Crystal; System; Theory; Remark; E_ads of the molecule (negative = bound) [eV]
pristine Cu(110); H2 adsorbed, supercell area of 1.08 nm²; r²SCAN+rVV10; -; -0.17
amorphous Si3N4 with 4.3 NH2 and 4.3 NH per nm²; "Mo(CO)6 adsorbed on a full inhibitor layer of butanoic acid (bound by nPrCOOH + NH2* → C4H7O2* + NH3; 4.3 per nm²), 1.16 nm² cell"; ωB97M-V//r²SCAN+rVV10; "not checked against measurements; one patch of a glass that a learned potential made; the slab has a lower form"; -0.58
pristine W(110); "MoCl5 adsorbed on a full inhibitor layer of butyltrihydroxysilane (bound by Si(nBu)(OH)3 → SiC4H11O3* + ½ H2; 5.4 per nm²), supercell area of 1.48 nm²"; optB88-vdW//r²SCAN+rVV10; "not checked against measurements; the adsorbed precursor is ionized, so this holds only at about one per cell"; -1.82
amorphous HfO2 with 6.7 OH per 100 Å² of surface; "tetrakis(dimethylamido)hafnium adsorbed on a full inhibitor layer of aniline (bound by aniline + OH* → C6H6N* + H2O; 4.2 per nm²), less one molecule per cell,, supercell area of 1.19 nm²"; HSE06-D3(BJ)//r²SCAN+rVV10; "not checked against measurements; one patch of a glass that a learned potential made"; -1.01
amorphous SiO2 with 4.1 OH per 100 Å² of surface; "(1-ethyl-1,4-cyclohexadiene)(ethylbenzene)ruthenium adsorbed on a full inhibitor layer of butylphosphonic acid (bound by BuPO3H2 + OH* → PC4H10O3* + H2O; 3.4 per nm²), less one molecule per cell,, supercell area of 1.45 nm²"; optB88-vdW//r²SCAN+rVV10; "not checked against measurements; one patch of a glass that a learned potential made; the slab has a lower form"; -1.44
bare amorphous Al2O3; bis(ethylcyclopentadienyl)ruthenium adsorbed, 1.11 nm² cell; rev-vdW-DF2//r²SCAN+rVV10; "this method missed its lab check on desorption; includes a rearrangement of the surface; one patch of a glass that a learned potential made"; -1.55
pristine Ru(0001); trimethoxy(propyl)silane adsorbed, supercell area of 1.01 nm²; RPBE//r²SCAN+rVV10; not checked against measurements; 0.61
TiN (100), bare; "MoOCl4 adsorbed on a full inhibitor layer of acetylacetone (enol) (bound by Hacac → C5H7O2* + ½ H2; 3.4 per nm²), less one molecule per cell,, supercell area of 1.78 nm²"; rev-vdW-DF2//r²SCAN+rVV10; "not checked against measurements; its electronic state is in doubt"; -2.46
bare Mo(110); "HfCl4 adsorbed on a full inhibitor layer of aniline (bound by aniline → C6H6N* + ½ H2; 2.6 per nm²), less one molecule per cell,, 1.54 nm² cell"; rev-vdW-DF2//r²SCAN+rVV10; not checked against measurements; -2.52